Simulation summary

formula, symmetry, case, functional, result
ordered Cd0.4Hg0.6Te, R3m, -3% biaxial strain in the (0001) plane, optB88-vdW, E(ε) − E(0) 12.90 meV per atom; average in-plane stress (tensile positive) -1.906 GPa
ordered Hg0.5Zn0.5SnAs2, I-4, -, DFT-r2SCAN, volume 26.8 Å^3/atom